DFT results

DFT-r2SCAN run on CaThB₂N₄ (space group R32, No. 155) finished: density = 6.09 g cm⁻³, energy above the convex hull of competing phases = 2 meV atom⁻¹, cohesive energy = 6.45 eV per atom